{"compound": "Lu2SiO5", "space_group": "P21/c", "system": "at 300 K", "method": "r2SCAN", "cubic forces at classical thermal displacements percent of harmonic": 13, "four phonon percent of heat carrying phonons scattering": 8, "tunnelling percent of conductivity": 10}
{"compound": "BaGd₂Se₄", "space_group": "Pnma", "system": "temp. 300 K", "method": "r2SCAN+rVV10", "cubic forces at classical thermal displacements percent of harmonic": 19, "four phonon percent of heat carrying phonons scattering": 6, "tunnelling percent of conductivity": 8}